DFT results

## gaseous Ag(O2CH), name: (formato)silver
ωB97M-V without VV10//ωB97X-D3(BJ) results
remark: not checked against measurements
mean static electronic polarizability: 6.10 Å³

## beta-Si3N4 (P63/m), interstitial Ir, net spin 0 μB at charge +3 and 1 μB at charge +2
r2SCAN meta-GGA results
mass-weighted displacement ΔQ between the charge states (+3/+2): 1.80 amu^½ Å
largest displacement of an atom between the charge states (+3/+2): 0.28 Å

## single Mo adatom on the Cu_0.75In_0.25 top layer of Cu(100)
transition-state theory on RPBE with r²SCAN+rVV10's prefactor results
remark: not checked against measurements; the adatom is metastable, as it's lower once it enters or rearranges the surface; the adatom is partly embedded, or the surface buckles under it; functionals disagree on its spin; the added element's arrangement is assumed; the prefactor is assumed, and may be tenfold off; only a scale, as the barrier is under 3 kT
rate per path of exchange with a surface atom (400 °C): 1.2e+11 s⁻¹

## isolated system of one neutral selenium atom and one neutral thallium atom, lowest electronic state found, relative to the separated-atom limit
scalar-relativistic LDA results
remark: not checked against measurements
interaction energy (0.35 Å apart): 9426.6 eV
interaction energy (0.4 Å apart): 6506.5 eV
interaction energy (0.45 Å apart): 4592.9 eV
interaction energy (0.5 Å apart): 3269.6 eV
interaction energy (0.6 Å apart): 1742.0 eV
interaction energy (0.7 Å apart): 1004.7 eV

## Si0.5Ge0.5(100) with 13.1 O atoms per nm² adsorbed onto its 2×1 phase of doubly Cl-occupied dimers (one Cl on each atom), removal of one surface atom as SiO(g), 1.23 nm^2 surface supercell
rev-vdW-DF2//r²SCAN+rVV10 results
remark: not checked against measurements; a rebuilt layer, which a real surface needn't reach; an upper bound; one random arrangement of the alloy
removal energy (at the easiest site found, with any ligands taken from the surface): 4.41 eV

## additional ruthenium atom in the amorphous MgSiO3 matrix, charge q = 0, average of all cells
r²SCAN+rVV10 on r²SCAN geometries results
remark: not checked against measurements; a learned potential made the glass; a lower path may be missing
barrier to migrate 10 Å from its lowest site: 1.81 eV

## low-density amorphous InGaZnO4 (4.75 g/cm³), O atom (bonded to 3 In at 2.06 to 2.15 Å), defect-free, melt-quenched sample 3
HSE06 on r²SCAN geometries results
remark: such values missed their lab check; a learned potential made the glass
quadrupole coupling C_Q of ¹⁷O: 4.38 MHz

## Heusler Ni2HfAl (Fm-3m), r2SCAN structure
HSE06 hybrid DFT results
mean Fermi velocity: 5.37 ×10⁵ m/s

## [Ga(OH)3(H2O)2](aq), singlet trigonal-bipyramidal complex
ωB97M-V/SMD//B3LYP-D4 with no outer waters results
HOMO energy: -10.585 eV
LUMO energy (may be a diffuse state): 0.438 eV
continuum solvation energy: -165.1 kJ/mol
dipole moment: 2.86 D

## P63mc 4H-SiC with 2.78% Sb occupancy of the C sublattice (1.3×10²¹ cm⁻³), neutral dopants periodically arranged on hexagonal sites (4 Si neighbors, symmetry 3m), undoped lattice constants from r2SCAN, SOC omitted
HSE06 on r²SCAN geometries results
remark: not checked against measurements; another form is close in energy, and other methods may prefer it
band velocity relative to the undoped band's (corrected for the array's band folding, at the Fermi surface): 0.99
spectral weight kept by the unfolded band (at the Fermi surface): 72 %
share of the band on Sb (at the Fermi surface): 5.5 %
share of the band on the replaced atom before doping (at the Fermi surface): 0.7 %

## one Mg atom on defect-free freestanding single-layer 1T-HfSe2
HSE06+rVV10 on r²SCAN+rVV10 geometries results
remark: the same calculation in r2SCAN+rVV10 missed its lab check; may not be converged
binding energy (at its deepest site, against the free atom, positive if bound): 1.08 eV
energy relative to the free atom (at the transition state for passing through): 2.05 eV

## P replacing one S atom in isolated 1L puckered SnS
HSE06 hybrid DFT results
remark: a lower bound, as the guest's own compounds aren't counted; not checked against measurements
formation energy when neutral (Sn-rich, with P from black P): 1.18 eV
formation energy when neutral (S-rich, with P from black P): 2.00 eV

## I loss from SiI2* to give SiI* and I* on Si-terminated C49-TiSi2(021) (a axis shortest, b axis longest)
harmonic transition-state theory on r²SCAN+rVV10//rev-vdW-DF2 results
remark: the same calculation in rev-vdW-DF2 missed its lab check on barriers; an adsorbate has partly split; the saddle has no imaginary mode on a rigid slab
log10 of the forward rate constant in s⁻¹ (200 °C): 12.1
log10 of the forward rate constant in s⁻¹ (300 °C): 12.2
log10 of the forward rate constant in s⁻¹ (400 °C): 12.2

## bare W(110) slab, Mo(CO)6 adsorbed on a full inhibitor layer of benzaldehyde (bound by benzaldehyde → C7H5O* + ½ H2; 2.0 per nm²), less one molecule per cell,, simulation cell cross-section 1.48 nm²
transition-state theory on rev-vdW-DF2//r²SCAN+rVV10 results
remark: not checked against measurements; the adsorbed molecule has taken so much charge that it has all but reacted; with estimated vibrations
Arrhenius activation energy of molecular desorption (250 °C): 4.77 eV
log10 of the rate constant of molecular desorption in s⁻¹ (150 °C): -37.3
log10 of the rate constant of molecular desorption in s⁻¹ (250 °C): -26.4
log10 of the rate constant of molecular desorption in s⁻¹ (350 °C): -19.1

## HCl adsorbed on δ-Ni2Si(100) (b < a < c setting) with Ni termination
RPBE//rev-vdW-DF2 results
remark: the same calculation in rev-vdW-DF2 missed its lab check; some starts fell apart, so it may be short-lived
adsorption energy (negative if bound): -0.12 eV

## hydroxylated (-111) surface of monoclinic ZrO2, with 4.5 bridging OH groups per nm², bis(ethylcyclopentadienyl)ruthenium adsorbed on a full inhibitor layer of butanal (bound by butanal + H* → C4H9O*; 3.0 per nm²), less one molecule per cell,, 1.33 nm² supercell, gas pressure 10 Pa
transition-state theory on optB88-vdW//r²SCAN+rVV10 results
remark: not checked against measurements; with estimated vibrations
log10 of the equilibrium fractional coverage by the intact molecule, ignoring reactions (250 °C): -2.2

## calcium and tantalum co-doped GaN, hexagonal BN-like polymorph with planarity enforced, 8.33% and 4.17% of cation sites respectively, zero external stress, random alloy modelled by one Ga42Ca4Ta2N48 SQS
DFT (PBEsol) results
remark: not checked against measurements
lattice constant a: 3.381 Å
lattice constant c: 4.680 Å

## activated complex of the insertion MoO2Br2(g) + SiH2(g) → MoO2(SiH2Br)Br(g), singlet channel, step 2 out of 2
ωB97X-D3(BJ) results
magnitude of the imaginary frequency: 75 cm-1
total Hirshfeld charge on the first reactant's atoms: -0.09 e

## amorphous HfO2 surface with an OH density of 6.7 nm⁻², reaction Hf(NMe2)4 → HfC8H24N4(H)* (in which the surface's O-H bond parts, with what it took from the surface in brackets; Hf(NMe2)4 = tetrakis(dimethylamido)hafnium) at a full inhibitor layer of (dimethylamino)trimethylsilane (bound by SiMe3(NMe2) + H* → SiC3H9* + C2H7N; 2.5 per nm²), simulation cell cross-section 1.19 nm²
ωB97M-V//r²SCAN+rVV10 results
remark: not checked against measurements; one patch of a glass that a learned potential made
transition-state energy (relative to the separated reactants): -0.60 eV
activation barrier (from the adsorbed state): 0.50 eV
shift of the transition-state energy by the inhibitor (inhibited less uninhibited surface, each at its best site): 2.04 eV

## TiN(001)/a-HfO2/TiN(001) stack with 5.2 excess O nm⁻² and an interstitial B, 2.4 Å from the outermost atomic plane of the electrode at interface 1, 8.6×10¹³ cm⁻²
HSE06 hybrid DFT results
remark: one site in one model; includes a wider rearrangement of the stack; not checked against measurements
formation energy at the electrode's Fermi level (against α-rhombohedral B): -1.60 eV

## bare TiN(100) versus amorphous SiO2 with 4.1 OH per nm², initial uptake of bis(cyclopentadienyl)dihydridomolybdenum after the inhibitor (dimethylamino)trimethylsilane (100 Pa; a full layer wherever it stays), partial pressure of the precursor: 10 Pa
transition-state theory on r²SCAN+rVV10 (no better than guessing on published processes) results
remark: this method missed its lab check on sticking probabilities; first steps on ideal surfaces, not a film's selectivity; one patch of a glass that a learned potential made; the slab has a lower form; this approach missed its lab check on selectivity; uptake on SiO2 is rough; uptake on TiN(100) may be too high
log10 of the uptake rate on TiN(100) over that on SiO2 (150 °C): 41.0
log10 of the uptake rate on TiN(100) over that on SiO2 (250 °C): 34.0

## amorphous Al2O3 with 7.2 OH per nm², reaction Ru(tmm)(CO)3 → Ru(tmm)(CO)2* + CO (Ru(tmm)(CO)3 = tricarbonyl(trimethylenemethane)ruthenium) at a full inhibitor layer of aniline (bound by aniline + OH* → C6H6N* + H2O; 4.5 per nm²), 1.11 nm² cell
ωB97M-V//r²SCAN+rVV10 results
remark: not checked against measurements; a surface atom is drawn up, over an unknown barrier; from a constrained structure, not a true saddle; one patch of a glass that a learned potential made; the slab has a lower form
transition-state energy (relative to the separated reactants): 5.90 eV
activation barrier (from the adsorbed state): 6.43 eV
shift of the transition-state energy by the inhibitor (inhibited less uninhibited surface, each at its best site): 5.20 eV

## electron-impact ion-pair formation from gas-phase OsBr3 giving OsBr2⁺ and Br⁻
r²SCAN-D4//ωB97X-D3(BJ) results
remark: not checked against measurements
thermochemical threshold energy at 0 K: 8.37 eV

## gas-phase dissociative electron attachment e⁻ + GeMe(OMe)3 → GeMe(OMe)2⁻ + OCH3
PBE0-D3(BJ)//ωB97X-D3(BJ) results
remark: not checked against measurements
thermochemical threshold energy at 0 K: 1.83 eV